First-principles data

When Si on Y's site next to Zr on Y's site in cubic Y2O3 [Ia-3] (charge 0, on the Y site with 6 O at 2.25 to 2.33 Å, atom: Zr with 6 O at 2.04 to 2.25 Å, part of the defect) is calculated with r²SCAN ΔSCF (remark: such values missed their lab check, which had only other elements), the initial-state contribution to the Zr 3d core-level shift relative to substitutional Zr on the Y site in charge state +1 is -0.61 eV.